First-principles data

crystal	case	functional	remark	log10 of the bimolecular rate constant in cm³/(molecule·s) at 100 °C (high-pressure limit)	log10 of the bimolecular rate constant in cm³/(molecule·s) at 200 °C (high-pressure limit)	log10 of the bimolecular rate constant in cm³/(molecule·s) at 300 °C (high-pressure limit)	log10 of the bimolecular rate constant in cm³/(molecule·s) at 400 °C (high-pressure limit)
gas-phase protolysis IrCp(CO)2 + N2H4 → Ir(NH2NH)(CO)2 + CpH	-	transition-state theory with Eckart tunneling on PBE0-D3(BJ)//ωB97X-D3(BJ)	the same calculation in ωB97M-V missed its lab check on rates	-28.6	-25.6	-23.7	-22.3
gas-phase silylation Ir(acac)(CO)2 + SiH2Cl2 → Ir(SiHCl2)(CO)2 + Hacac	Hacac: acetylacetone (enol), acac: acetylacetonate	transition-state theory with Eckart tunneling on r²SCAN-D4//ωB97X-D3(BJ)	not checked against measurements	-26.6	-24.0	-22.3	-21.0
gas-phase ligand exchange Pt(acac)2 + AlH(CH3)2 → PtH(acac) + Al(acac)(CH3)2	acac: acetylacetonate	transition-state theory with Eckart tunneling on PW6B95-D3(BJ)//ωB97X-D3(BJ)	not checked against measurements; overstated, as the saddle lies below the reactants; the pair may be trapped as a complex	-12.6	-13.0	-13.3	-13.5
the gas-phase silylation Ru(acac)2(CO)2 + Si2H6 → Ru(SiH3)(acac)(CO)2 + SiH3OC(CH3)(CHC(CH3)(O))	acac: acetylacetonate	transition-state theory with Eckart tunneling on PBE0-D3(BJ)//ωB97X-D3(BJ)	not checked against measurements; part of the path wasn't followed, so the barrier may be higher; a far lower saddle may exist	-34.3	-30.3	-27.6	-25.7
gas-phase reaction Ru(C2H5)Cp(CO) + Si(OH)(OSiH3)3 → RuH(OSi(OSiH3)3)(C2H5)Cp(CO)	second reactant: a molecular model of a lone silanol; surface modeled: silica	transition-state theory with Eckart tunneling on PW6B95-D3(BJ)//ωB97X-D3(BJ)	not checked against measurements	-26.7	-24.8	-23.6	-22.6
the gas-phase reaction Hf(CH3O)3Cp + cyclo[OSiH2OSiH2OSiH2] → Hf(OSiH2OSiH2OSiH2OCH3)(CH3O)2Cp	second reactant: a molecular model of a siloxane ring of three Si; surface modeled: silica	transition-state theory with Eckart tunneling on r²SCAN-D4//ωB97X-D3(BJ)	not checked against measurements; overstated, as the saddle lies below the reactants	-13.4	-14.1	-14.6	-14.8
gas-phase silylation SiHCl3 + SiHCl3 → SiHCl2SiCl3 + HCl	-	transition-state theory with Eckart tunneling on r²SCAN-D4//ωB97X-D3(BJ)	not checked against measurements	-49.6	-42.2	-37.3	-33.9
SiHCl₃ + N₂H₄ → SiHCl₂NHNH₂ + HCl (gas-phase protonolysis)	-	transition-state theory with Eckart tunneling on PW6B95-D3(BJ)//ωB97X-D3(BJ)	the same calculation in ωB97M-V missed its lab check on rates	-20.5	-19.2	-18.3	-17.7
the gas-phase protolysis CrO2Cl2 + HCOOH → CrO2(HCOO)Cl + HCl	-	transition-state theory with Eckart tunneling on CCSD(T)//ωB97X-D3(BJ)	the same calculation in ωB97M-V missed its lab check on rates; its basis overbinds saddles with such heavy atoms, so the barrier is probably too low	-22.6	-21.0	-19.8	-19.0
gas-phase silylation Rh(acac)3 + SiH4 → Rh(SiH3)(acac)2 + Hacac	Hacac: acetylacetone (enol), acac: acetylacetonate	transition-state theory with Eckart tunneling on PBE0-D3(BJ)//ωB97X-D3(BJ)	not checked against measurements; part of the path wasn't followed, so the barrier may be higher	-27.5	-24.3	-22.3	-20.8
the gas-phase ligand exchange Ir(CH2CHCH2)(CO)3 + Al(CH3)3 → Ir(CH3)(CO)3 + Al(CH2CHCH2)(CH3)2	-	transition-state theory with Eckart tunneling on PBE0-D3(BJ)//ωB97X-D3(BJ)	not checked against measurements; part of the path wasn't followed, so the barrier may be higher; a lower saddle may exist	-23.3	-21.6	-20.5	-19.7
HfF₄ + HCOOH → Hf(HCOO)F₃ + HF (gas-phase protonolysis)	-	transition-state theory with Eckart tunneling on ωB97M-V//ωB97X-D3(BJ)	this method missed its lab check on rates; overstated, as the saddle lies below the reactants	-12.1	-12.5	-12.7	-12.9
gas-phase silylation Co(tmeda)Cl2 + Si2H6 → Co(tmeda)(SiH3)Cl + SiH3Cl	tmeda: tetramethylethylenediamine	transition-state theory with Eckart tunneling on r²SCAN-D4//ωB97X-D3(BJ)	not checked against measurements	-31.0	-27.7	-25.6	-24.0
SiH₂I₂ + HCl → SiH₂ClI + HI (gas-phase protonolysis)	-	transition-state theory with Eckart tunneling on CCSD(T)//ωB97X-D3(BJ)	the same calculation in ωB97M-V missed its lab check on rates; its basis overbinds saddles with such heavy atoms, so the barrier is probably too low	-34.1	-29.5	-26.6	-24.4
the gas-phase reaction WCl5 + Si(OH)2(OSiH3)2 → W(OSi(OH)(OSiH3)2)Cl4 + HCl	second reactant: a molecular model of a geminal silanol; surface modeled: silica	transition-state theory with Eckart tunneling on r²SCAN-D4//ωB97X-D3(BJ)	not checked against measurements; overstated, as the saddle lies below the reactants; strong spin-orbit coupling is left out	-13.8	-14.3	-14.7	-14.9
gas-phase oxidative addition Ru(dmbd)(CO)2 + H2 → RuH2(dmbd)(CO)2	dmbd: 2,3-dimethylbutadiene	transition-state theory with Eckart tunneling on PBE0-D3(BJ)//ωB97X-D3(BJ)	the same calculation in ωB97M-V missed its lab check on rates; in ωB97M-V at 300 °C it's limited by collisions, so only an upper bound; a lower saddle may exist; overstated, as the saddle lies below the reactants; may be far slower at low pressure	-8.8	-8.8	-9.0	-9.3